V2Si2B2O8(BO3) (space group R32) by DFT-PBE => formation energy from the elements -2.37 eV per atom
K2AgNiF6 (space group Fm-3m) by DFT-r2SCAN => formation energy from the elements -2.35 eV per atom
cesium gold bismuth arsenide (CsAuBiAs) (space group Cmc21) by r2SCAN+rVV10 => formation energy from the elements -0.33 eV per atom
uranium molybdenum carbide (UMo3C4) (space group Pm-3n) by DFT-PBE => formation energy from the elements 0.42 eV per atom